Computed values

With r²SCAN+rVV10, we obtain for zirconium disilicide in Cmmm, No. 65 an electronic density of states near the Fermi level (within about 0.2 eV) of 0.292 states/eV per atom and a total energy with respect to the Cmcm structure of 102.9 meV/atom. Calculations on LaCuAlSi2 in I4mm, No. 107 (in the unit cell of LaPtAlSi2) with rVV10 yield an electronic density of states near the Fermi level (within about 0.2 eV) of 0.280 states/eV per atom. With DFT-PBEsol, we obtain for MgRh2Zn in Fm-3m, No. 225 (in the unit cell of MgRh2Si) an electronic density of states near the Fermi level (within about 0.2 eV) of 0.720 states/eV per atom, an average vF of 5.060 10⁵ m/s, a directionally averaged bare plasma frequency of 6.981 eV and an orientation-averaged ρλ product of 7.226 10⁻¹⁶ Ω m². With DFT-PBEsol, we obtain for ScMnPb in P63/mmc, No. 194 an electronic density of states near the Fermi level (within about 0.2 eV) of 0.834 states/eV per atom, a spin polarization P close to the Fermi level of -53.88 % and a maximum local spin moment of 3.159 μ_B. Calculations on MnP-type NiSi in Pnma with optB86b-vdW yield an electronic density of states near the Fermi level (within about 0.2 eV) of 0.278 states/eV per atom. Calculations on CrGa2O4 in P-3m1, No. 164 with rVV10 yield an electronic density of states near the Fermi level (within about 0.2 eV) of 0.332 states/eV per atom, a spin polarization P close to the Fermi level of 63.51 % and a maximum local spin moment of 2.898 μ_B. With DFT (LDA), we obtain for MgZr3N4 in I4/mmm, No. 139 an electronic density of states near the Fermi level (within about 0.2 eV) of 0.215 states/eV per atom. With DFT-HSE06, we obtain for FeRuB2 in Imm2 an electronic density of states near the Fermi level (within about 0.2 eV) of 0.272 states/eV per atom and an average vF of 4.674 10⁵ m/s. With AM05, we obtain for Ag4Al in Immm (at 5 GPa) an electronic density of states near the Fermi level (within about 0.2 eV) of 0.238 states/eV per atom. With LAK, we obtain for MgY2Rh in P4/mmm, No. 123 an electronic density of states near the Fermi level (within about 0.2 eV) of 0.726 states/eV per atom. Calculations on FeB-type HfSi in Pnma (+1.5% biaxial strain in the (100) plane, other dimensions held) with LAK yield an electronic density of states near the Fermi level (within about 0.2 eV) of 0.202 states/eV per atom. Calculations on RhNi2Zn3 in P4/mmm, No. 123 with PBEsol+SOC yield an electronic density of states near the Fermi level (within about 0.2 eV) of 0.354 states/eV per atom. With DFT (LDA), we obtain for Au3Ag4 in Immm, No. 71 an electronic density of states near the Fermi level (within about 0.2 eV) of 0.243 states/eV per atom. Calculations on V6PtCd in Pm-3 with MS-PBEl (remark: doubtful: the average over energy may be far from the value at the Fermi level itself, and can even change the other way) yield an electronic density of states near the Fermi level (within about 0.2 eV) of 1.242 states/eV per atom. With DFT-HSE06, we obtain for Cu3WAs2 in P-4m2, No. 115 (in the unit cell of CrCu3As2) an electronic density of states near the Fermi level (within about 0.2 eV) of 0.191 states/eV per atom. With DFT-PBEsol, we obtain for Ba2RuZnO6 in Fm-3m, No. 225 (-2% uniaxial deformation along [111]) (remark: not the ground state) an electronic density of states near the Fermi level (within about 0.2 eV) of 0.518 states/eV per atom, a spin polarization P close to the Fermi level of 85.56 %, a maximum local spin moment of 1.018 μ_B, an E_strain of 3.293 meV/atom and a uniaxial normal stress (compression negative) of -4.128 GPa. Calculations on Ta6NiPt in Pm-3, No. 200 with DFT-PBEsol yield an electronic density of states near the Fermi level (within about 0.2 eV) of 1.014 states/eV per atom. With DFT-PBEsol, we obtain for Fe2Pd3Au in P4/mmm an electronic density of states near the Fermi level (within about 0.2 eV) of 0.690 states/eV per atom, a spin polarization P close to the Fermi level of -56.43 %, an isotropic shear modulus μ (Hill approximation) of 67.99 GPa, a Hill Young's modulus EH of 182.2 GPa, a single-crystal elastic constant C11 of 311.1 GPa and a single-crystal elastic constant C12 of 98.63 GPa. With DFT (LDA), we obtain for B2 CoZr in Pm-3m, No. 221 (remark: not the ground state) an electronic density of states near the Fermi level (within about 0.2 eV) of 1.070 states/eV per atom, an average vF of 4.261 10⁵ m/s and a maximum local spin moment of 0.001 μ_B. With DFT (LDA), we obtain for Au3AgZn4 in R-3m (at 20 GPa) an electronic density of states near the Fermi level (within about 0.2 eV) of 0.224 states/eV per atom. Calculations on Ga3NPSb in P3m1, No. 156 (at p = 8 GPa) with DFT-HSE06 (remark: doubtful) yield an electronic density of states near the Fermi level (within about 0.2 eV) of 0.079 states/eV per atom. Calculations on ZrOsSi in P-62m with BEEF-vdW yield an electronic density of states near the Fermi level (within about 0.2 eV) of 0.476 states/eV per atom. With r²SCAN+rVV10, we obtain for NiCo2Ge2 in P3m1, No. 156 an electronic density of states near the Fermi level (within about 0.2 eV) of 0.807 states/eV per atom. With WC, we obtain for ScCo2In in Fm-3m an electronic density of states near the Fermi level (within about 0.2 eV) of 0.438 states/eV per atom and an average vF of 2.762 10⁵ m/s. Calculations on ZnSc2Au in Fm-3m, No. 225 with WC yield an electronic density of states near the Fermi level (within about 0.2 eV) of 0.741 states/eV per atom and an average vF of 3.904 10⁵ m/s. With DFT-HSE06, we obtain for NbGa in Cmmm, No. 65 an electronic density of states near the Fermi level (within about 0.2 eV) of 0.359 states/eV per atom and an average vF of 6.475 10⁵ m/s. With DFT-PBEsol, we obtain for HfNbRuZn in I4/mmm, No. 139 (shear strain of +2.25% between the [001] and [110] directions) an electronic density of states near the Fermi level (within about 0.2 eV) of 0.735 states/eV per atom, an E_strain of 1.593 meV/atom and a shearing stress of 1.425 GPa. Calculations on Ti5Te in Cmmm, No. 65 (at p = 8 GPa) with optB88-vdW yield an electronic density of states near the Fermi level (within about 0.2 eV) of 1.398 states/eV per atom. Calculations on BaSrPd2P2 in P-3m1, No. 164 with DFT-HSE06 yield an electronic density of states near the Fermi level (within about 0.2 eV) of 0.272 states/eV per atom. Calculations on Nb3Cu in Cmmm, No. 65 with DFT-PBEsol yield an electronic density of states near the Fermi level (within about 0.2 eV) of 0.782 states/eV per atom, an average vF of 4.346 10⁵ m/s, an isotropic shear modulus μ (Hill approximation) of 48.27 GPa, a Hill Young's modulus EH of 132.7 GPa, a ν_VRH of 0.374 and a polycrystalline longitudinal elastic wave velocity vl of 5.208 km/s. With DFT (LDA), we obtain for Ti2PdAg in Fm-3m, No. 225 an electronic density of states near the Fermi level (within about 0.2 eV) of 1.551 states/eV per atom, an average vF of 2.433 10⁵ m/s and a maximum local spin moment of 0.000 μ_B. With DFT-HSE06, we obtain for Sc2CrAuC in P4/mmm (at 4 GPa) an electronic density of states near the Fermi level (within about 0.2 eV) of 0.290 states/eV per atom and a spin polarization P close to the Fermi level of -0.35 %.